Si0.5Ge0.5(100)-(2×1), with one Cl on each dimer atom, reaction Cl* + SiHCl3 → H* + SiCl4, 1.22 nm² cell, gas at 10 Pa / transition-state theory on HSE06-D3(BJ)//r2SCAN+rVV10 (remark: not checked against measurements; one random arrangement of the alloy) / lg(k_des/s⁻¹) for gaseous product desorption, T = 250 °C 12.4
rock-salt LuS (Fm-3m), r2SCAN structure / HSE06 / ρλ at constant λ 9.40 ×10⁻¹⁶ Ω m²